DFT results

At the r2SCAN+rVV10 level, the HfMo2(100)/ZnAs(100) interface shows a shortest interatomic distance across the interface of 2.48 Å and an interface dipole barrier of -1.49 eV.
According to HSE06+SOC, Si0.03125Ge0.96875/In0.5625Ga0.4375P on GaAs(110) has an Ev(first layer) - Ev(second layer) of 0.948 eV, a theoretical bandgap of the first layer of 0.720 eV and a theoretical bandgap of the second layer of 1.851 eV.
At the HSE level, Ge in place of Si at the interface of Ti5Si3(0001) on Si(111) (1.95×10¹⁴ per cm²) (remark: another sort of site lies lower; the contact is strongly strained; an idealized interface; the same calculation in r2SCAN failed its lab check) shows a solute segregation energy ΔE_seg referenced to a bulk-like site in Si of -0.11 eV, a segregation energy from bulk Ti5Si3 of -0.15 eV and an impurity energy in bulk Ti5Si3 relative to bulk silicon of 0.04 eV.
At the r2SCAN+rVV10 level, an InAs(110)/cubic CdS(110) heterostructure (remark: this method missed its lab check) shows an Ec(film) - Ec(substrate) of -0.31 eV.